{"compound": "Ga5AlP6 (gallium aluminum phosphide)", "space_group": "Cm", "system": "+2.25% [001]/[010] shear strain", "method": "PBE", "energy relative to the unstrained cell [meV/atom]": 1.786, "shear stress [GPa]": 1.219}
{"compound": "Cs2PbGeBr6", "space_group": "Fm-3m", "method": "PET-OMat-S+D3(BJ) (machine-learned potential)", "formation energy [eV per atom]": -1.46}
{"compound": "CsNaMnO3 (cesium sodium manganese oxide)", "space_group": "Cmcm", "method": "PBE+U", "net magnetic moment [μB per atom]": 0.00}
{"compound": "Cu2Ag5In3", "space_group": "Pm", "system": "+3% biaxial strain in the (001) plane, other dimensions held", "method": "PBE", "mean distance to the nearest neighbour [Å]": 2.775, "shortest distance from Ag to its first shell of neighbours [Å]": 2.733, "longest distance from Ag to its first shell of neighbours [Å]": 3.482}
{"compound": "InGa3Al2As6", "space_group": "P3m1", "method": "HSE06@PBE", "computed band gap [eV]": 0.98}
{"compound": "ScLaBiFeO6", "space_group": "R3", "system": "biaxially strained by +2.4% in the (0001) plane, cell otherwise fixed", "method": "PBEsol", "remark": "doubtful", "hole mass (harmonic mean over directions) [m_e]": 5.804}
{"compound": "PbSe", "system": "sheet, +2% biaxial strain in its plane", "method": "LDA", "lowest optical phonon at the zone centre (negative if imaginary) [cm⁻¹]": -30.26}
{"compound": "KLiMnO2", "space_group": "C2/m", "method": "PBE+U", "volume [Å³ per atom]": 14.1}